Calculated properties

Q: What does DFT-r2SCAN give for Al at a Σ = 13 (31-40)[0001] symmetric tilt GB in hexagonal close-packed Ru (substituting for Ru 2.5 Å from the boundary plane, one solute atom per 0.83 nm²) (remark: this method missed its lab check)?
A: The E_seg relative to a substitutional site in bulk Ru (negative if bound) is -0.28 eV.